compound, symmetry, system, method, "n(480 nm, HSE06)", birefringence at 480 nm from the HSE06 band structure
ilmenite-type CuVO₃, No. 148, wavelength: 480, hybrid DFT (HSE06), 3.02, 0.184